First-principles data

[DFT-HSE06] SiTiV (P4/nmm, tetragonal), +1% uniaxial strain along [100]: near-Fermi-level density of states (DOS, window half-width ≈ 0.2 eV) = 0.411 states/eV per atom, E(ε) − E(0) = -0.433 meV per atom, uniaxial stress σ (positive in tension) = -1.119 GPa
[vdW-DF3-opt1] Au₂InSb (Pm, monoclinic), -0.75% uniaxial strain along [010]: near-Fermi-level density of states (DOS, window half-width ≈ 0.2 eV) = 0.401 states/eV per atom, ⟨v_F⟩ = 8.924 10⁵ m/s
[optB88-vdW] Al₂AuBaPt (I4mm, tetragonal): near-Fermi-level density of states (DOS, window half-width ≈ 0.2 eV) = 0.580 states/eV per atom
[DFT-HSE06] Fe₂IrZn (P4/mmm, tetragonal): near-Fermi-level density of states (DOS, window half-width ≈ 0.2 eV) = 0.285 states/eV per atom, spin polarization near E_F = -45.80 %, largest atomic spin magnetic moment = 3.281 μ_B
[r²SCAN+SOC] ordered Cs₂HgP₀.₅As₀.₅ (P6̄m2, hexagonal): near-Fermi-level density of states (DOS, window half-width ≈ 0.2 eV) = 0.658 states/eV per atom
[DFT-PBEsol] CaCu₃ (R3̄m, rhombohedral): near-Fermi-level density of states (DOS, window half-width ≈ 0.2 eV) = 0.410 states/eV per atom, ⟨v_F⟩ = 7.154 10⁵ m/s, G_H = 29.64 GPa, polycrystalline Young's modulus (Hill) = 77.16 GPa, elastic stiffness coefficient c11 = 157.7 GPa, elastic stiffness coefficient c12 = 63.63 GPa
[r²SCAN+SOC] SrAg2Au (R3m): near-Fermi-level density of states (DOS, window half-width ≈ 0.2 eV) = 0.319 states/eV per atom, ⟨v_F⟩ = 7.851 10⁵ m/s
[DFT (LDA)] AgAl4 (R-3m): near-Fermi-level density of states (DOS, window half-width ≈ 0.2 eV) = 0.352 states/eV per atom
[DFT-PBEsol] VSeCl (C2/m), on the lattice of VSCl: near-Fermi-level density of states (DOS, window half-width ≈ 0.2 eV) = 0.566 states/eV per atom, spin polarization near E_F = -15.06 %, largest atomic spin magnetic moment = 0.381 μ_B
[MS-PBEl] Ga₃TiV₂ (Cmmm, orthorhombic): near-Fermi-level density of states (DOS, window half-width ≈ 0.2 eV) = 0.495 states/eV per atom
[rev-vdW-DF2] Sn₂Te₆Ti (C2/m, monoclinic): near-Fermi-level density of states (DOS, window half-width ≈ 0.2 eV) = 0.640 states/eV per atom
[WC] Cd₃Rh₄Ti (P4/mmm, tetragonal): near-Fermi-level density of states (DOS, window half-width ≈ 0.2 eV) = 0.463 states/eV per atom